Simulation summary

[optB88-vdW//PBE0-D3(BJ)] gas-phase reaction Al(N(CH3)2)2(iPr-amd) → Al(N(CH3)2)(iPr-amd) + N(CH3)2, iPr-amd: N,N'-diisopropylacetamidinate (remark: not checked against measurements): ΔrH(298 K) = 374.5 kJ mol⁻¹
[r2SCAN] amorphous indium gallium zinc oxide with an atomic ratio of In:Ga:Zn = 4:1:1, O atom (bonded to 2 In, 1 Ga and 1 Zn; to 3 In and 1 Ga without the defect; 2.42 Å from the defect) at an O vacancy (charge +2; the missing O was bonded to 2 In and 2 Ga; nearest metals Ga at 2.2 Å, In at 2.3 Å, In at 2.5 Å, Ga at 2.8 Å and Zn at 3.3 Å) (remark: not checked against measurements; a learned potential made the glass; includes a lasting rearrangement of the glass; without the cell's charged background, about 0.2 eV higher per unit of positive charge; with the core hole its sign may differ): initial-state O 1s core-level binding energy shift relative to the O average in the defect-free film = 0.55 eV, O 1s binding energy shift in the initial-state approximation, relative to the same atom without the defect = 0.68 eV
[r2SCAN+rVV10] hydroxylated MgO(111), with 13.1 bridging OH per nm², band of the symmetric C-H stretch of CH3 bonded to Si (3 modes per cell) at the reacting site after the step O-H* + SiMe3(NMe2) → O-SiMe3* + HNMe2, cell area 0.9 nm² (remark: such values missed their lab check in r2SCAN+rVV10; the product may have lower forms): ω_harm (intensity-weighted mean) = 2992 cm⁻¹, anharmonic frequency (Morse estimate) = 2863 cm⁻¹, harmonic vibrational frequency upon H-to-D isotopic substitution = 2150 cm⁻¹
[rev-vdW-DF2] HCN adsorbed on Si-terminated ZrSi2(021) (axes c < a < b): shortest C-Si distance (adsorbate C, surface Si) = 1.86 angstrom, shortest C-Zr distance (adsorbate C, surface Zr) = 2.44 angstrom, shortest N-Si distance (adsorbate N, surface Si) = 1.73 angstrom, shortest N-Zr distance (adsorbate N, surface Zr) = 2.26 angstrom, length of the C–H bond in the adsorbed state = 1.10 angstrom, length of the C–N bond in the adsorbed state = 1.38 angstrom
[r2SCAN on r2SCAN+rVV10 geometries] α-cristobalite SiO2(101) with 4.9 Q³ silanols/nm², surface O atom (bonded to Si, and to Si of the adsorbate; level with the adsorbate-free surface's top heavy atom) beside the adsorbed product of the step O-H* + SiH2(NEt2)2 → O-SiH2(NEt2)* + HNEt2, surface coverage 0.61 nm⁻² (remark: the product may have lower forms): Bader effective charge of oxygen in the ground state = -1.63 e, O Bader charge (core-hole state, incl. hole charge) = -0.91 e
[ωB97M-V//r2SCAN+rVV10] a-Al2O3 (7.2 OH/nm²), reaction OH* + Hthd → thd* + H2O (Hthd = 2,2,6,6-tetramethyl-3,5-heptanedione (enol)), 2.22 nm² supercell (remark: r2SCAN+rVV10 missed its lab check on barriers; one patch of a glass that a learned potential made; the slab has a lower form): Ea from the adsorbed state = 0.56 eV, apparent activation energy relative to the separated reactants = -1.03 eV
[LAK on r2SCAN geometries] amorphous indium gallium zinc oxide with an atomic ratio of In:Ga:Zn = 2:1:1, In atom (bonded to 4 O at 2.01 to 2.13 Å), melt-quench model no. 1, without defects (remark: such values missed their lab check, which had only other elements; a learned potential made the glass): indium-115 quadrupolar coupling C_Q = 206 MHz
[HSE06-D3(BJ)//r2SCAN+rVV10] amorphous Si3N4 with 4.3 NH2 and 4.3 NH per nm², tricarbonyl(trimethylenemethane)ruthenium adsorbed on a full inhibitor layer of dichlorodimethylsilane (bound by SiMe2Cl2 + H* → SiC2H6Cl* + HCl; 2.6 per nm²), 1.16 nm² cell (remark: not checked against measurements; one patch of a glass that a learned potential made; the slab has a lower form): E_ads of the molecule (negative = bound) = -0.58 eV
[ωB97M-V//ωB97X-D3(BJ)] gas-phase dissociative ionization e⁻ + AlH2(iBu) → AlH2⁺ + iBu + 2 e⁻ (remark: not checked against measurements): 0 K thermochemical threshold energy = 10.37 eV
[rev-vdW-DF2] 4-layer stack of H-MoTe2 in AbA BcB CaC AbA stacking, planes listed from the bottom, A/B/C for anions, doped via symmetric top and back gates, Fermi-Dirac smearing of 300 K, atomic coordinates frozen (remark: not checked against measurements): fraction of free carriers localised on layer 1 from the bottom at an electron concentration of 0.3×10¹³ cm⁻² = 0.33, fraction of free carriers localised on layer 2 from the bottom at an electron concentration of 0.3×10¹³ cm⁻² = 0.41, fraction of free carriers localised on layer 3 from the bottom at an electron concentration of 0.3×10¹³ cm⁻² = 0.21, fraction of free carriers localised on layer 4 from the bottom at an electron concentration of 0.3×10¹³ cm⁻² = 0.05, fraction of free carriers localised on layer 1 from the bottom at an electron concentration of 1×10¹³ cm⁻² = 0.33, fraction of free carriers localised on layer 2 from the bottom at an electron concentration of 1×10¹³ cm⁻² = 0.39
[PBEsol on r2SCAN+rVV10 geometries] perovskite (SrTiO3)_8 containing 4 substitutional Ba at Sr positions, one quasi-random cell, (001) film clamped to the lattice of SrRuO3, space group P42mc, pseudocubic axes a ≤ b (remark: not checked against measurements; for one orientation of the dopants): average Born effective charge of Sr along the a axis = 2.57 e, bb component of the Born effective charge tensor averaged over Sr sites = 2.57 e, average c-axis Born charge of strontium = 2.62 e, average Born effective charge of Ba along the a axis = 2.74 e, bb component of the Born effective charge tensor averaged over Ba sites = 2.74 e, average c-axis Born charge of barium = 2.85 e
[RPBE + transition-state theory with r2SCAN vibrations] the Al vacancy on Ca-terminated C15 Al2Ca(111), top atoms shifted to the lowest form found in the cut's own cell (remark: the same calculation in r2SCAN missed its lab check on pure metals' adatoms; this form of the face wouldn't be stable in equilibrium): log10 D of the defect itself, not weighted by its concentration, in cm²/s at 300 °C = -18.5, log₁₀ δD (surface mass transport, cm³/s, 100 °C, stoichiometric) = -52.3, log₁₀ δD (surface mass transport, cm³/s, 300 °C, stoichiometric) = -36.2, log₁₀ δD (surface mass transport, cm³/s, 400 °C, stoichiometric) = -31.7
[r2SCAN+rVV10] rock salt Al0.75Sc0.25N with Hf on 8.33% of the cation sites and C on 8.33% of the anion sites, stress-free, one quasi-random Al32Sc12Hf4C4N44 cell (remark: not checked against measurements): lattice constant a = 4.241 angstrom
[scalar-relativistic MP2] two-atom system of uncharged C and Ca in free space, lowest-lying state found, measured from the free-atom dissociation limit (remark: not checked against measurements): energy relative to the separated atoms at R = 1.4 Å = 3.404 eV, energy relative to the separated atoms at R = 1.5 Å = 2.026 eV, energy relative to the separated atoms at R = 1.6 Å = 1.119 eV, energy relative to the separated atoms at R = 1.8 Å = -0.378 eV, energy relative to the separated atoms at R = 2 Å = -1.635 eV
[r2SCAN+rVV10//rev-vdW-DF2] AlCl3 on Mo(110) (remark: the same calculation in rev-vdW-DF2 missed its lab check on binding energies; some starts fell apart, so it may be short-lived): adsorption Gibbs free energy ΔG_ads(T, p) at T = 200 °C and p = 10 Pa, harmonic approximation = -1.50 eV, adsorption Gibbs free energy ΔG_ads(T, p) at T = 300 °C and p = 10 Pa, harmonic approximation = -1.26 eV, adsorption Gibbs free energy ΔG_ads(T, p) at T = 400 °C and p = 10 Pa, harmonic approximation = -1.02 eV
[r2SCAN] elemental ruthenium (space group P63/mmc), selenium on a ruthenium site at a coherent twin boundary (CTB) on (10-12): q_Bader(Se), tighter site in the fault plane = -0.34 e, Se nearest-neighbor distance, tighter site in the fault plane = 2.508 angstrom, Bader charge on Se in the bulk-like region far from the fault = -0.34 e, dNN(Se) far from the fault = 2.651 angstrom, relaxation volume at a bulk-like site far from the fault plane = 2.6 Å3
[PBE0-D3(BJ)//ωB97X-D3(BJ)] gas-phase ion-pair formation e⁻ + Mn(EtCp) → Mn⁺ + EtCp⁻ + e⁻ (remark: not checked against measurements): 0 K thermochemical threshold energy = 8.00 eV
[HSE06] V_O with added Cl near the a-Al2O3/a-In3GaZn2O8 interface, d_int = 0.4 Å (in a-In3GaZn2O8, from interface #1) (remark: one site in one model): net spin moment of the cell at charge +1 = 0.00 μB, nearest-neighbor distance of the Cl atom, to Zn, charge state +1 = 2.458 angstrom, net atomic charge on the Cl atom from IAO population analysis, charge state +1 = -0.34 e
[HSE06 ΔSCF on r2SCAN+rVV10 geometries] hydroxylated monoclinic HfO2(-111), with 2.3 terminal OH and 2.3 bridging OH per nm², O atom (in C12H15HfO; bonded to H and Hf, and to Hf of the surface; donating an H bond to O) of the adsorbed product of the step O-Hf(MeCp)2(OMe)* + H2O → O-Hf(MeCp)2(OH)* + MeOH (earlier: Hf(MeCp)2Me(OMe) binds at O-H and loses Me as CH4), coverage 0.76 per nm² (remark: not checked against measurements; the product may have lower forms): O 1s binding energy shift relative to O bonded to 2 H in gas-phase H2O = -2.97 eV
[LDA + Kubo-Greenwood on PBEsol geometries] HfN (space group Fm-3m), randomly placed O atoms on N sites, 2.9 per 100 lattice sites, or 6% of the N sites, atoms at rest, averaged over directions (remark: not checked against measurements; the extrapolation to zero broadening is over 20% unsure): electrical resistivity in the T → 0 limit = 8.4 μΩ cm, ratio of residual resistivity ρ0 to defect content = 2.9 μΩ cm per % of sites
[PBEsol] Si adatom on RhSi(001) (MnP prototype, Si-terminated), unreconstructed, termination with the lowest surface energy (remark: not checked against measurements; its lowest form is Si vacancy plus 2 × Si adatom; a lower form of the defect may exist; this ideal face wouldn't be stable in equilibrium): effective energy of formation at 300 °C with respect to the bulk stoichiometric crystal = -0.20 eV
[rev-vdW-DF2] cyclo[C(CHC)CHCHCHCH]* on Ir(111) (remark: this method missed its lab check): reaction energy of formation from gaseous CH4 and gaseous H2 = 6.11 eV
[transition-state theory on optB88-vdW//r2SCAN+rVV10 (no better than guessing on published processes)] bare Mo(110) vs. a-SiO2 (4.1 OH/nm²), initial uptake of MoCl5 after the inhibitor methanesulfonic acid (100 Pa; a layer with a one-molecule gap in each cell wherever it stays), precursor supplied at 10 Pa (remark: r2SCAN+rVV10 missed its lab check on sticking probabilities; first steps on ideal surfaces, not a film's selectivity; one patch of a glass that a learned potential made; the limits are for a further step that takes 1 s or no time; the slab has a lower form; this approach missed its lab check on selectivity; uptake on Mo(110) is rough): lower bound on log10 of the ratio of uptake rates, Mo(110) to SiO2, at 250 °C = 8.0, orders of magnitude by which uptake on Mo(110) is faster than on SiO2 at 250 °C, upper limit = 11.5
[ωB97M-V//r2SCAN+rVV10] TiCl4 on the bare GaP(110) surface, adsorbed as the whole molecule, 0.80 per square nanometre (remark: the same calculation in r2SCAN+rVV10 missed its lab check): binding energy to the surface (negative if bound) = -1.11 eV
[HSE06-D3(BJ)//r2SCAN+rVV10 with a ωB97M-V cluster correction] otherwise H-terminated Si(110), reaction SiH3CH3(g) → SiH2CH3* + H* (dissociative adsorption) at two bonded surface atoms (bare Si and bare Si), 1.25 nm² surface cell (remark: r2SCAN+rVV10 missed its lab check on barriers): activation barrier from the adsorbed state = 0.48 eV, TS energy vs. separated reactants = -0.07 eV, reverse activation energy = 2.34 eV, overall barrier height, largest energy difference between any state and a later, higher one = 0.48 eV
[r2SCAN+rVV10] initially clean wurtzite ZnO(10-10) surface after adsorption of 1.5 HBr molecules per nm², 1.34 nm² surface cell: mean Bader charge of added Br bonded to 2 Zn = -0.57 e, d(Br-Zn), mean for added Br bonded to 2 Zn = 2.514 angstrom
[binary-encounter-Bethe (BEB) theory on Hartree-Fock orbitals with an ωB97M-V threshold] gaseous SiMe3(CH2tBu), name: trimethyl(neopentyl)silane (remark: not checked against measurements): total electron-impact ionization cross section at 70 eV = 25.0 Å², total electron-impact ionization cross section at 100 eV = 24.3 Å², total electron-impact ionization cross section at 200 eV = 19.1 Å², total electron-impact ionization cross section at 500 eV = 11.0 Å², total electron-impact ionization cross section at 1000 eV = 6.66 Å²
[HSE06 on r2SCAN+rVV10 geometries] defective SrHfO3 in the perovskite structure with 1 O vacancy and 1 Hf-site Mg per 8 f.u., minimum-energy configuration among those examined, symmetry P1, at zero applied stress (remark: not checked against measurements): theoretical bandgap = 4.46 eV
[ωB97M-V/SMD//B3LYP-D4] intermediate in the aqueous cleavage of the Si-H bond of Si(OSiH3)3-H (a cluster model of silicon's native oxide) by F⁻ with NH4⁺, 3 further explicit waters, etchant at 1 mol/L, its parts already together, associative path; at this point: adduct: Wiberg index of the scissile Si–H bond to the leaving group = 0.82, IAO atomic charge at the Si centre = 1.65 e, leaving-hydrogen IAO charge = -0.24 e, Wiberg bond index (WBI) for the new Si-F bond = 0.41
[PBEsol (partly with r2SCAN force constants) + T-matrix and Boltzmann transport] B3 aluminium antimonide, O at an interstitial site, q = -2, without phonon-carrier scattering (remark: the same calculation in r2SCAN missed its lab check on dopants that give free carriers; the defect's scattering is probably a little low): defect density required to reduce the lattice thermal conductivity by 10% at 300 K = 4.1e+18 per cm³, defect density required to reduce the lattice thermal conductivity by 50% at 300 K = 5.8e+19 per cm³
[r2SCAN-D4/SMD//B3LYP-D4 with 12 explicit outer waters] the aqueous equilibrium [Ga(H2O)6]³⁺ + C3H5NO2S²⁻ ⇌ [Ga(C3H5NO2S)(H2O)3]⁺ + 3 H2O, ligand, in any protonation state: L-cysteinate (remark: the same calculation in ωB97M-V/SMD missed its lab check; the method's mean absolute error on like measurements is 1.9 log units): log₁₀ K_bind (25 °C) = 14.9
[r2SCAN] indium monophosphide (space group F-43m), uniaxial deformation normal to the (111) planes, Poisson effect suppressed: separation of the indium–phosphorus neighbours most extended by the load at 0% applied tensile strain = 2.558 angstrom, separation of the indium–phosphorus neighbours most extended by the load at 1.2% applied tensile strain = 2.576 angstrom, separation of the indium–phosphorus neighbours most extended by the load at 3% applied tensile strain = 2.605 angstrom, separation of the indium–phosphorus neighbours most extended by the load at 6% applied tensile strain = 2.660 angstrom, separation of the indium–phosphorus neighbours most extended by the load at 9% applied tensile strain = 2.727 angstrom, separation of the indium–phosphorus neighbours most extended by the load at 12% applied tensile strain = 2.811 angstrom